Computed values

Within r²SCAN, In2Ir5B4 (Cm) is found to have a n(B 2p) per atom summed over filled states of 2.4 and an occupied B 2p band centre relative to EF of -5.61 eV.